DFT results

With r²SCAN, we obtain for tetragonal Cu2BeRe4O16 in I4_122 a formation energy of -1.61 eV per atom.
With r²SCAN+U, we obtain for rhombohedral Li2NiIO6 in R3 a density of 4.75 g/cm³ and an energy above competing phases of 15 meV/atom.
Calculations on tetragonal PbHgF6 in I4_122 with PBEsol yield a computed least direct gap of 0.70 eV.
With r²SCAN, we obtain for monoclinic LiRh2AsO6 in C2/m a density of 5.68 g/cm³, an energy above competing phases of 39 meV/atom and a cohesive energy of 4.50 eV/atom.
With PBE, we obtain for Hf5OsSb2 in I4/mcm a volume of 21.4 Å³ per atom.
With r²SCAN+rVV10, we obtain for monoclinic CaLaAgS3 in C2/m a density of 4.52 g/cm³, an energy above competing phases of 89 meV/atom and a cohesive energy of 4.99 eV/atom.
Calculations on ScMgGa in F-43m with mBJ yield a computed excess of the least direct gap over the band gap in mBJ of 0.05 eV.
With r²SCAN+rVV10, we obtain for pyrite-type CdS2 a density of 4.66 g/cm³, an energy above competing phases of 20 meV/atom and a cohesive energy of 3.00 eV/atom.
Measurements on P (red, triclinic) find a formation enthalpy of -17.6 kJ/mol (298 K). Calculations on simple cubic P with optB86b-vdW yield a formation energy of 0.07 eV per atom.
Calculations on tetragonal TiMnSb in P4/nmm with r²SCAN yield a net magnetic moment of 0.00 μB per atom.
Calculations on orthorhombic Cs3K2NaTe3 in Amm2 with PBE yield a formation energy of -1.01 eV per atom.
With PBE, we obtain for orthorhombic BaBiO2Br in Cmcm a net magnetic moment of 0.00 μB per atom.